Q: What does r2SCAN+rVV10 give for a ferroelectric Pca2_1 Hf0.5Zr0.5O2(001) film sandwiched between W(110) electrodes under short-circuit conditions (8 cation planes thick, ordered alloy, bcc W strained to fit the film, abrupt single-domain model, polarization counted from cubic fluorite, with 1/6 O removed for each outermost cation at its top interface, polarized away from the top interface, at the interface that the polarization points toward) (remark: not checked against measurements)?
A: The areal density of contacts from the film's Hf to the electrode's W is 15.1 per nm², the shortest length of contacts from the film's Hf to the electrode's W is 2.84 Å and the mean length of contacts from the film's Hf to the electrode's W is 3.30 Å.